Computed values

r2SCAN+rVV10 run on orthorhombic MoSTe (space group No. 62), substitutional N impurity at the S site, 1 in 8 (remark: doubtful: the moment doesn't fit the electron count, so bands are partly filled on this k-mesh) finished: calculated highest occupied to lowest unoccupied eigenvalue gap = 0.000 eV
DFT-PBEsol run on orthorhombic MgB₄ (space group No. 62), substitutional Ta impurity at the Mg site, 1 in 8 (remark: doubtful: the moment doesn't fit the electron count, so bands are partly filled on this k-mesh) finished: calculated highest occupied to lowest unoccupied eigenvalue gap = 0.000 eV
TM run on ZnMoO4 (space group P2/c), Mn substituting for Mo, 1 in 4 finished: calculated highest occupied to lowest unoccupied eigenvalue gap = 0.544 eV
DFT-PBEsol run on monoclinic Ge₇S₂Se₂Te₃ (space group No. 8), substitutional Ga impurity at the Ge site (site 6 of 7), 1 in 28 finished: calculated highest occupied to lowest unoccupied eigenvalue gap = 0.000 eV